According to r²SCAN+rVV10, K2CrSe3 (C2/c) has an energy of formation of -1.04 eV per atom. At the r²SCAN+U+rVV10 level, KCu2MnCl6 (C2/c) shows an energy of formation of -1.21 eV per atom. According to r²SCAN+rVV10, CdSnBi2 (I-42d) has an energy of formation of 0.08 eV per atom. At the r2SCAN level, WCoIr2 (Cmcm) shows an energy of formation of -0.25 eV per atom.